*Mo(NH)Br + *H → *Mo(NH) + *HBr over Mo/N-terminated β-phase Mo2N(001) was studied in optB88-vdW//rev-vdW-DF2 (remark: this method puts whole depositions too far uphill; the program warned about an electronic state), where its reaction energy (each species adsorbed separately) equals 2.79 eV. Within r2SCAN+rVV10//rev-vdW-DF2, the reaction Ti(CH3CH(CH2)CH3)CpCl2* → TiCpCl2* + CH3CH(CH2)CH3* on Al-terminated Al3Ti(110) (remark: this method puts whole depositions too far uphill; may include the slab's own magnetism) is found to have a reaction energy (each species adsorbed separately) of -1.00 eV. Within r2SCAN+rVV10//rev-vdW-DF2, the dissociation of adsorbed SiH3F into adsorbed SiH2F and H on the Si/Ti-terminated Ti5Si3(0001) surface (remark: not checked against measurements; run without spin, with rev-vdW-DF2's change with spin added; the program warned about an electronic state) is found to have a reaction energy (each species adsorbed separately) of -0.97 eV. Within RPBE//rev-vdW-DF2, the formation of 2 H* from surface-bound H2 on the (111) facet of Rh with CH2CHCH2 already adsorbed at an areal density of 2.0 nm⁻² (lateral cell area: 1.01 nm²) (remark: not checked against measurements; it may split as it lands) is found to have a reaction energy (each species adsorbed separately) of -0.58 eV. The reaction AcOH → OAc* + H* (by O-H scission, with further changes of bonds; AcOH = acetic acid) on bare C54-TiSi2(001) slab (slab cell with a surface area of 1.57 nm²) was studied in rev-vdW-DF2//r2SCAN+rVV10 (remark: not checked against measurements; other bonds change too; the slab has a lower form), where its reaction energy (from the separated reactants to the adsorbed products) equals -2.58 eV. The reaction O-H* + SiH2(NEt2)2 → O-SiH(NEt2)2* + H2 (SiH2(NEt2)2 = bis(diethylamino)silane) on a-SiO2 (4.1 OH/nm²) (slab cell with a surface area of 1.45 nm²) was studied in rev-vdW-DF2//r2SCAN+rVV10 (remark: not checked against measurements; one patch of a glass that a learned potential made; the slab has a lower form), where its reaction energy (from the separated reactants to the adsorbed products) equals -1.93 eV, its reaction energy (from the separated reactants to the separated products) equals -1.87 eV and its desorption energy of the gaseous product equals 0.06 eV. Within r2SCAN+rVV10//rev-vdW-DF2, the reaction Al(CH3CH(CH2)CH3)2(CH2CHCH2)* → Al(CH3CH(CH2)CH3)2* + CH2CHCH2* on Al/Co-terminated CoAl(110) (remark: this method puts whole depositions too far uphill; a bond is so stretched that an adsorbate may be little more than its pieces; the program warned about an electronic state; the slab's lower magnetic state isn't used) is found to have a reaction energy (each species adsorbed separately) of -0.26 eV. HCl* + O* → OH* + Cl* on the silicon-terminated (10-12) surface of NbSi2 was studied in rev-vdW-DF2 (remark: not checked against measurements; the surface itself rearranges), where its reaction energy (each species adsorbed separately) equals -1.01 eV.